elementary step cyclo[C(CHCH)CHCHCHCHCH]* + O* -> cyclo[C(CHCH)CCHCHCHCH]* + OH* on the Mo(321) surface | harmonic transition-state theory on r2SCAN+rVV10//rev-vdW-DF2 (remark: the same calculation in rev-vdW-DF2 missed its lab check on barriers; the barrier may be too low, as DFT didn't follow the whole path) | log10 of the reverse reaction rate per site in s⁻¹ at unit coverages and 300 °C: 6.0
oxygen transfer to the surface (MoO2* → MoO* + O*) on tetragonal MoSi2(112) with Si termination and an initial O adatom density of 12.1 nm⁻², 1.24 nm² surface supercell | harmonic transition-state theory on optB88-vdW//rev-vdW-DF2 (remark: the same calculation in rev-vdW-DF2 missed its lab check on clean surfaces' barriers; the surface itself rearranges; the layer rearranges into a higher form than its reference, and a lower one may exist; an adsorbed atom has sunk below the surface; the layer has a lower arrangement that the search missed; may include a further rebuilding of the surface; the products may have a lower form, or attract) | log10 of the reverse reaction rate per site in s⁻¹ at unit coverages and 300 °C: 6.8
reaction NH2* → NH* + H* on Ru(0001) precovered with 9.8 NH per nm², 1.02 nm² surface supercell | harmonic transition-state theory on RPBE//rev-vdW-DF2 (remark: the barrier may be too high, as the path starts above the reactants' lowest state) | log10 of the reverse reaction rate per site in s⁻¹ at unit coverages and 300 °C: 4.4